compound, symmetry, method, result
Zr₃Fe₃CuGe₂ (zirconium iron copper germanide), "P6̄2m, #189", r²SCAN, elastic constant (C11) 224 GPa; elastic constant (C12) 77.1 GPa; elastic constant (C13) 109 GPa; elastic constant (C33) 192 GPa; elastic constant (C44) 97.9 GPa
La₃PtO₇ (lanthanum platinum oxide), "Cmcm, #63", r²SCAN, elastic constant (C11) 271 GPa; elastic constant (C12) 107 GPa; elastic constant (C13) 116 GPa; elastic constant (C22) 159 GPa; elastic constant (C23) 47.2 GPa; elastic constant (C33) 213 GPa
Sc-Ni-Al compound ScNi₃Al₉, "R32, #155", r²SCAN, elastic constant (C11) 237 GPa; elastic constant (C12) 63.8 GPa; elastic constant (C13) 50.7 GPa; elastic constant (C33) 246 GPa; elastic constant (C44) 84.3 GPa; elastic constant (C14) 0.2 GPa
calcium magnesium oxide, "Pnma, #62", r²SCAN, elastic constant (C11) 294 GPa; elastic constant (C12) 53.6 GPa; elastic constant (C13) 42.3 GPa; elastic constant (C22) 239 GPa; elastic constant (C23) 67.1 GPa; elastic constant (C33) 285 GPa
C₁₆H₁₀AuN₆NaS₆, "P2₁/c, #14", r²SCAN+rVV10, elastic constant (C44) 4.7 GPa; elastic constant (C55) 5.2 GPa; elastic constant (C66) 6.4 GPa; elastic constant (C15) -9.1 GPa; elastic constant (C25) -0.4 GPa; elastic constant (C35) -1.9 GPa
La₄Y₃ScS₈ (lanthanum yttrium scandium sulfide), "R3̄m, #166", r²SCAN, elastic constant (C11) 149 GPa; elastic constant (C12) 43.4 GPa; elastic constant (C13) 77.4 GPa; elastic constant (C33) 124 GPa; elastic constant (C44) 72.8 GPa; elastic constant (C14) -30.2 GPa
Zr-Co-Ir-In compound ZrCoIrIn, "F4̄3m, #216", r²SCAN, elastic constant (C11) 241 GPa; elastic constant (C12) 141 GPa; elastic constant (C44) 97.0 GPa
C₁₁H₁₀N₂O₅, "P1̄, #2", r²SCAN+rVV10, elastic constant (C45) 2.5 GPa; elastic constant (C46) 0.8 GPa; elastic constant (C56) 3.3 GPa